DFT results

- In0.125Al0.875As0.6875P0.3125/In0.25Ga0.75As on AlP0.625Sb0.375(001): HSE06 + spin-orbit coupling electron barrier from the first layer into the second -0.371 eV, hole barrier from the first layer into the second -0.596 eV, calculated first layer's gap 1.870 eV, calculated second layer's gap 0.904 eV
- interface of AlP0.25As0.75 with Ga0.6875In0.3125P grown on GaAs(001): HSE06 + spin-orbit coupling electron barrier from the first layer into the second 0.247 eV, hole barrier from the first layer into the second -0.227 eV, calculated first layer's gap 1.941 eV, calculated second layer's gap 1.960 eV
- interface of Mg0.6875Hg0.3125S with GaAs grown on GaAs(110): HSE06 + spin-orbit coupling (remark: this method failed a lab check: barrier for electrons) electron barrier from the first layer into the second 0.308 eV
- GaAs0.25Sb0.75/AlAs0.3125Sb0.6875 on GaSb(110): HSE06 + spin-orbit coupling electron barrier from the first layer into the second 0.736 eV, hole barrier from the first layer into the second 0.480 eV, calculated first layer's gap 0.244 eV, calculated second layer's gap 1.460 eV
- interface of Hg0.5Zn0.25Mg0.25Se with Mg0.6875Zn0.3125Se grown on InP(110): HSE06 + spin-orbit coupling electron barrier from the first layer into the second 1.138 eV, hole barrier from the first layer into the second 0.732 eV, calculated first layer's gap 1.097 eV, calculated second layer's gap 2.967 eV
- interface of GaSb0.8125As0.1875 with AlSb grown on GaSb(001): HSE06 + spin-orbit coupling electron barrier from the first layer into the second 0.674 eV, hole barrier from the first layer into the second 0.411 eV, calculated first layer's gap 0.371 eV, calculated second layer's gap 1.456 eV
- In0.125Al0.5Ga0.375As0.25Sb0.75/In0.375Al0.5Ga0.125As0.5Sb0.5 on InAs(001): HSE06 + spin-orbit coupling electron barrier from the first layer into the second -0.222 eV, hole barrier from the first layer into the second 0.168 eV, calculated first layer's gap 1.135 eV, calculated second layer's gap 1.081 eV
- interface of Ga0.5625In0.4375As with Al0.8125In0.1875As grown on InP(001): HSE06 + spin-orbit coupling electron barrier from the first layer into the second 0.746 eV, hole barrier from the first layer into the second 0.380 eV, calculated first layer's gap 0.627 eV, calculated second layer's gap 1.753 eV